Simulation summary

compound & case & functional & remark & result \\
\hline
amorphous indium gallium oxide with an atomic In:Ga ratio of 1:2 & O atom (bonded to 1 In and 2 Ga at 1.82 to 2.15 Å), pristine, quenched model 4 & LAK on r2SCAN geometries & such values missed their lab check; a learned potential made the glass & ¹⁷O quadrupolar coupling constant C_Q 4.55 MHz \\
a-InGaZnO (In:Ga:Zn = 1:3:2) & O atom (bonded to 1 In and 2 Ga; 2.54 Å from the defect) at an O vacancy (charge +2; the missing O was bonded to 1 In, 2 Ga and 1 Zn; nearest metals In at 2.1 Å, Zn at 2.3 Å, Ga at 2.4 Å, Ga at 2.4 Å and In at 2.8 Å) & LAK on r2SCAN geometries & such values missed their lab check; a learned potential made the glass & ¹⁷O quadrupolar coupling constant C_Q 3.79 MHz \\
a-InGaZnO$_4$ (cooling rate 3 K/ps) & O atom (bonded to 1 In, 1 Ga and 1 Zn; 2.50 Å from the defect) at an O vacancy (charge +2; the missing O was bonded to 1 In, 1 Ga and 1 Zn; nearest metals In at 2.1 Å, Ga at 2.4 Å, Zn at 2.7 Å, Ga at 3.6 Å and Ga at 3.7 Å) & LAK on r2SCAN geometries & such values missed their lab check; a learned potential made the glass; includes a lasting rearrangement of the glass & ¹⁷O quadrupolar coupling constant C_Q 4.67 MHz \\
amorphous In-Zn oxide (In:Zn = 1:3) & O atom (bonded to 2 In and 1 Zn; 3.26 Å from the defect) at an O vacancy holding one H (charge -1; as H on metal; the missing O was bonded to 3 In and 1 Zn; nearest metals Zn at 1.8 Å, In at 1.9 Å, Zn at 2.0 Å, In at 2.8 Å and In at 3.7 Å) & DFT-r2SCAN & such values missed their lab check; a learned potential made the glass; it may ionize in a larger cell; metals trap two of the electrons, and in HSE06 such forms are almost never as stable as charge +1; includes a lasting rearrangement of the glass; the sign means little, as η is near 1 & ¹⁷O quadrupolar coupling constant C_Q 2.54 MHz; asymmetry η$_Q$ of the quadrupole coupling tensor 0.97 \\
amorphous In-Ga-Zn oxide (In:Ga:Zn = 2:1:3) & O atom (bonded to 1 In and 2 Zn; to 1 In and 3 Zn without the defect; 3.24 Å from the defect) at an O vacancy (charge 0; the missing O was bonded to 3 In and 1 Zn; nearest metals In at 2.2 Å, In at 2.3 Å, Zn at 2.4 Å, Zn at 3.2 Å and Zn at 3.2 Å) & DFT-r2SCAN & such values missed their lab check; a learned potential made the glass; it may ionize in a larger cell; includes a lasting rearrangement of the glass & ¹⁷O quadrupolar coupling constant C_Q -1.97 MHz; asymmetry η$_Q$ of the quadrupole coupling tensor 0.89 \\
amorphous gallium zinc oxide with an atomic Ga:Zn ratio of 2:1 & O atom (bonded to 3 Ga; 2.80 Å from the defect) at an O vacancy (charge +2; the missing O was bonded to 2 Ga and 1 Zn; nearest metals Zn at 2.2 Å, Ga at 2.9 Å, Ga at 3.4 Å, Ga at 3.4 Å and Zn at 3.4 Å) & LAK on r2SCAN geometries & such values missed their lab check; a learned potential made the glass; includes a lasting rearrangement of the glass & ¹⁷O quadrupolar coupling constant C_Q 5.06 MHz \\
amorphous indium gallium oxide with an atomic In:Ga ratio of 2:1 & O atom (bonded to 3 In and 1 Ga; 3.30 Å from the defect) at an O vacancy (charge 0; the missing O was bonded to 2 In and 2 Ga; nearest metals Ga at 1.6 Å, In at 2.1 Å, Ga at 2.2 Å, In at 2.4 Å and Ga at 3.4 Å) & HSE06 on r2SCAN geometries & such values missed their lab check; a learned potential made the glass; the structure isn't a minimum in HSE06 & ¹⁷O quadrupolar coupling constant C_Q -3.05 MHz \\
a-InGaZnO (In:Ga:Zn = 1:1:4) & O atom (bonded to 2 In, 1 Ga and 1 Zn; 2.85 Å from the defect) at an O vacancy holding two H (charge 0; as two H on metals; the missing O was bonded to 2 In and 2 Zn; nearest metals In at 2.0 Å, Zn at 2.1 Å, Zn at 2.2 Å, In at 2.9 Å and Ga at 3.1 Å) & HSE06 on r2SCAN geometries & such values missed their lab check; a learned potential made the glass & ¹⁷O quadrupolar coupling constant C_Q -1.69 MHz \\
amorphous indium zinc oxide with an atomic In:Zn ratio of 1:2 & O atom (bonded to 1 In and 3 Zn; 2.78 Å from the defect) at interstitial H (charge -1; as H on metal; nearest metals In at 1.8 Å, Zn at 1.9 Å, Zn at 2.1 Å, In at 2.9 Å and In at 2.9 Å) & HSE06 on r2SCAN geometries & such values missed their lab check; a learned potential made the glass; usually not the lowest form at this charge & ¹⁷O quadrupolar coupling constant C_Q 4.70 MHz \\
a-InGaZnO (In:Ga:Zn = 1:4:1) & O atom (bonded to 1 In, 2 Ga and 1 Zn at 1.84 to 2.23 Å), pristine, quenched model 8 & LAK on r2SCAN geometries & such values missed their lab check; a learned potential made the glass & ¹⁷O quadrupolar coupling constant C_Q -3.46 MHz \\
a-InGaZnO (In:Ga:Zn = 1:2:1) & O atom (bonded to 1 In, 2 Ga and 1 Zn; 3.87 Å from the defect) at an O vacancy with one H 2.4 Å away (charge -1; as H on metal; the missing O was bonded to 3 Ga; the metals nearest to the vacant site are Ga at 1.4 Å, Zn at 2.0 Å, Ga at 2.3 Å, Zn at 3.0 Å and Ga at 3.2 Å) & HSE06 on r2SCAN geometries & such values missed their lab check; a learned potential made the glass; metals trap two of the electrons, and in HSE06 such forms are almost never as stable as charge +1 & ¹⁷O quadrupolar coupling constant C_Q 2.62 MHz \\
a-InGaZnO (In:Ga:Zn = 2:1:2) & O atom (bonded to 3 In and 1 Zn; 3.98 Å from the defect) at interstitial H (charge -1; as a hydroxyl; nearest metals Zn at 2.6 Å, In at 2.6 Å, In at 2.9 Å, In at 2.9 Å and In at 3.0 Å) & HSE06 on r2SCAN geometries & such values missed their lab check; a learned potential made the glass; it may ionize in a larger cell; metals trap two of the electrons, and in HSE06 such forms are almost never as stable as charge +1 & ¹⁷O quadrupolar coupling constant C_Q 3.63 MHz \\
a-InGaZnO (In:Ga:Zn = 2:1:1) & O atom (bonded to 1 In, 1 Ga and 1 Zn; 3.08 Å from the defect) at an O vacancy (charge +2; the missing O was bonded to 2 In, 1 Ga and 1 Zn; nearest metals In at 2.1 Å, Ga at 2.4 Å, In at 2.7 Å, Zn at 2.7 Å and In at 3.5 Å) & LAK on r2SCAN geometries & such values missed their lab check; a learned potential made the glass & ¹⁷O quadrupolar coupling constant C_Q 4.61 MHz \\
a-InGaZnO (In:Ga:Zn = 5:1:3) & O atom (bonded to 1 In and 3 Zn at 1.97 to 2.27 Å), pristine, quenched model 5 & LAK on r2SCAN geometries & such values missed their lab check; a learned potential made the glass & ¹⁷O quadrupolar coupling constant C_Q -1.39 MHz \\
a-InGaZnO (In:Ga:Zn = 3:2:1) & O atom (bonded to 2 In and 1 Ga; 2.78 Å from the defect) at interstitial H (charge +1; as a hydroxyl; nearest metals Zn at 2.4 Å, In at 2.5 Å, Zn at 2.5 Å, Ga at 2.6 Å and Zn at 2.7 Å) & HSE06 on r2SCAN geometries & such values missed their lab check; a learned potential made the glass & ¹⁷O quadrupolar coupling constant C_Q 5.42 MHz \\
amorphous gallium zinc oxide with an atomic Ga:Zn ratio of 1:1 & O atom (bonded to 2 Ga and 2 Zn at 1.90 to 2.27 Å), pristine, quenched model 7 & r2SCAN with semicore states & such values missed their lab check; a learned potential made the glass & ¹⁷O quadrupolar coupling constant C_Q -3.35 MHz \\
amorphous gallium zinc oxide with an atomic Ga:Zn ratio of 1:2 & O atom (bonded to 1 Ga and 2 Zn; 3.11 Å from the defect) at an O vacancy (charge 0; the missing O was bonded to 1 Ga and 2 Zn; nearest metals Zn at 1.6 Å, Zn at 1.6 Å, Ga at 1.6 Å, Zn at 3.3 Å and Zn at 3.4 Å) & LAK on r2SCAN geometries & such values missed their lab check; a learned potential made the glass; the sign means little, as η is near 1 & ¹⁷O quadrupolar coupling constant C_Q -3.50 MHz \\
a-InGaZnO (In:Ga:Zn = 10:1:1) & O atom (bonded to 3 In at 2.02 to 2.12 Å), pristine, quenched model 7 & LAK on r2SCAN geometries & such values missed their lab check; a learned potential made the glass & ¹⁷O quadrupolar coupling constant C_Q 4.79 MHz \\
amorphous In-Ga-Zn oxide (In:Ga:Zn = 3:1:1) & O atom (bonded to 1 In and 2 Ga at 1.84 to 2.10 Å), defect-free, quenched sample 5 & r2SCAN with semicore states & such values missed their lab check; a learned potential made the glass & ¹⁷O quadrupolar coupling constant C_Q 5.62 MHz \\
amorphous In-Ga oxide (In:Ga = 1:5) & O atom (bonded to 3 Ga at 1.90 to 1.93 Å), defect-free, quenched sample 5 & r2SCAN with semicore states & such values missed their lab check; a learned potential made the glass & ¹⁷O quadrupolar coupling constant C_Q 5.06 MHz \\
amorphous indium zinc oxide with an atomic In:Zn ratio of 1:5 & O atom (bonded to 1 In and 3 Zn; 2.74 Å from the defect) at an O vacancy with one H 2.3 Å away (charge -1; as H on metal; the missing O was bonded to 1 In and 4 Zn; the metals nearest to the vacant site are Zn at 1.5 Å, Zn at 1.7 Å, Zn at 2.0 Å, Zn at 2.4 Å and In at 2.4 Å) & LAK on r2SCAN geometries & such values missed their lab check; a learned potential made the glass; it may ionize in a larger cell; metals trap two of the electrons, and in HSE06 such forms are almost never as stable as charge +1 & ¹⁷O quadrupolar coupling constant C_Q 1.64 MHz \\
amorphous indium zinc oxide with an atomic In:Zn ratio of 5:1 & O atom (bonded to 4 In; 3.68 Å from the defect) at interstitial H (charge -1; as a hydroxyl; nearest metals Zn at 2.4 Å, Zn at 2.4 Å, Zn at 2.5 Å, In at 2.5 Å and In at 3.1 Å) & LAK on r2SCAN geometries & such values missed their lab check; a learned potential made the glass; metals trap two of the electrons, and in HSE06 such forms are almost never as stable as charge +1; includes a lasting rearrangement of the glass; the sign means little, as η is near 1 & ¹⁷O quadrupolar coupling constant C_Q -1.79 MHz \\
amorphous indium gallium oxide with an atomic In:Ga ratio of 3:1 & O atom (bonded to 4 In; 2.67 Å from the defect) (the higher in coupling of 2 such) at an O vacancy holding two H (charge 0; as two H on metals; the missing O was bonded to 3 In and 1 Ga; nearest metals In at 2.1 Å, Ga at 2.2 Å, In at 2.3 Å, In at 2.4 Å and In at 3.3 Å) & LAK on r2SCAN geometries & such values missed their lab check; a learned potential made the glass & ¹⁷O quadrupolar coupling constant C_Q 2.53 MHz \\
non-crystalline Ga$_2$O$_3$ & O atom (of a hydroxyl; neighbours Ga at 1.87 Å (which has 4 O), Ga at 2.22 Å (5 O); H at 0.969 Å; 0.97 Å from the defect) at interstitial H (charge +1; as a hydroxyl; nearest metals Ga at 2.4 Å, Ga at 2.7 Å, Ga at 3.1 Å, Ga at 3.3 Å and Ga at 3.3 Å) & LAK on r2SCAN geometries & such values missed their lab check; a learned potential made the glass; the sign means little, as η is near 1 & ¹⁷O quadrupolar coupling constant C_Q -6.90 MHz; asymmetry η$_Q$ of the quadrupole coupling tensor 0.93 \\